Within DFT-r2SCAN, Ge3Ir4La2Sc in P-4m2 is found to have a real dielectric function ε1(633 nm) of 10 and an imaginary relative permittivity (2nk) at 633 nm of 13.
Within DFT-r2SCAN, CaPdPt2Si2 in P-3m1 is found to have a real dielectric function ε1(633 nm) of -6.1 and an imaginary relative permittivity (2nk) at 633 nm of 11.
In12RhY4 in Im-3m was studied in DFT-r2SCAN, where its real dielectric function ε1(633 nm) equals -4.1 and its imaginary relative permittivity (2nk) at 633 nm equals 26.
Within DFT-r2SCAN, NPtVZr2 in P4/mmm is found to have a real dielectric function ε1(633 nm) of 5.9 and an imaginary relative permittivity (2nk) at 633 nm of 20.
Within DFT-r2SCAN, Ge2Ni4Sc2Si2Zr in Immm is found to have a real dielectric function ε1(633 nm) of 3.3 and an imaginary relative permittivity (2nk) at 633 nm of 20.
Within DFT-r2SCAN, Ge3Ni4Y2Zn in P-4m2 is found to have a real dielectric function ε1(633 nm) of -3.3 and an imaginary relative permittivity (2nk) at 633 nm of 15.
Within DFT-r2SCAN, Al2Hf3Zr in Fmm2 is found to have a real dielectric function ε1(633 nm) of 4.6 and an imaginary relative permittivity (2nk) at 633 nm of 16.
PdGaSn in F-43m was studied in DFT-r2SCAN, where its real dielectric function ε1(633 nm) equals 1.8 and its imaginary relative permittivity (2nk) at 633 nm equals 24.
Within DFT-r2SCAN, CaVB4 in P6/mmm is found to have a real dielectric function ε1(633 nm) of 1.7 and an imaginary relative permittivity (2nk) at 633 nm of 13.
Heusler Ru2HfSn in Fm-3m was studied in DFT-r2SCAN, where its real dielectric function ε1(633 nm) equals 22 and its imaginary relative permittivity (2nk) at 633 nm equals 23.
Within DFT-r2SCAN, Pd4PtBi in C2/m is found to have a real dielectric function ε1(633 nm) of -10 and an imaginary relative permittivity (2nk) at 633 nm of 25.
ScTe in P4/nmm was studied in r²SCAN+rVV10, where its real dielectric function ε1(633 nm) equals 3.2 and its imaginary relative permittivity (2nk) at 633 nm equals 4.2.
Ir5V2W in Pbam was studied in DFT-r2SCAN, where its real dielectric function ε1(633 nm) equals -4.0 and its imaginary relative permittivity (2nk) at 633 nm equals 37.
Within DFT-r2SCAN, IrMgRhSc in F-43m is found to have a real dielectric function ε1(633 nm) of -6.2 and an imaginary relative permittivity (2nk) at 633 nm of 15.
Cu2ScZn4 in I4/mmm was studied in DFT-r2SCAN, where its real dielectric function ε1(633 nm) equals -3.8 and its imaginary relative permittivity (2nk) at 633 nm equals 20.
Within DFT-r2SCAN, Zr3Ru2RhGa3 in P-62m is found to have a real dielectric function ε1(633 nm) of 12 and an imaginary relative permittivity (2nk) at 633 nm of 18.
Within DFT-r2SCAN, Ag4YZn in C2/m is found to have a real dielectric function ε1(633 nm) of -7.5 and an imaginary relative permittivity (2nk) at 633 nm of 18.
Ga5RhZr3 in P-62m was studied in DFT-r2SCAN, where its real dielectric function ε1(633 nm) equals 12 and its imaginary relative permittivity (2nk) at 633 nm equals 24.
Within DFT-r2SCAN, AuPd2Sn4 in C2/m is found to have a real dielectric function ε1(633 nm) of -13 and an imaginary relative permittivity (2nk) at 633 nm of 25.
Within DFT-r2SCAN, Ba2Au4ZnGe3 in P-4m2 is found to have a real dielectric function ε1(633 nm) of -0.69 and an imaginary relative permittivity (2nk) at 633 nm of 18.
Within DFT-r2SCAN, BaInSi in Imma is found to have a real dielectric function ε1(633 nm) of 2.0 and an imaginary relative permittivity (2nk) at 633 nm of 11.
Within DFT-r2SCAN, AsPd5Tl in P4/mmm is found to have a real dielectric function ε1(633 nm) of -7.3 and an imaginary relative permittivity (2nk) at 633 nm of 27.
Within DFT-r2SCAN, CaCu4Pd8 in I4/mmm is found to have a real dielectric function ε1(633 nm) of -3.4 and an imaginary relative permittivity (2nk) at 633 nm of 20.
CLa2MgY in P4/mmm was studied in DFT-r2SCAN, where its real dielectric function ε1(633 nm) equals 0.53 and its imaginary relative permittivity (2nk) at 633 nm equals 17.